Simulation summary

formula	system	method	remark	N_contacts/A for Sc(film)–Ni(electrode) [per nm²]	min. contact length (film Sc to electrode Ni) [Å]	average Sc(film)–Ni(electrode) contact distance [Å]	N_contacts/A for Al(film)–Ni(electrode) [per nm²]	min. contact length (film Al to electrode Ni) [Å]	average Al(film)–Ni(electrode) contact distance [Å]
w-Al0.75Sc0.25N(0001) capacitor (Ni(111) electrodes, shorted, V = 0)	8 cation planes thick, ordered alloy with zigzag chains of the rarer cation, fcc Ni strained to fit the film, abrupt single-domain model, at the interface that the polarization points toward	r2SCAN+rVV10	not checked against measurements	19.5	2.44	3.15	22.3	2.46	2.65